## CsKRb2I2Br2 (I-4m2)
vdW-DF results
enthalpy of mixing ΔH_mix from the I4/mmm end members CsRb3I2Br2 and CsK3I2Br2: 3.421 meV/atom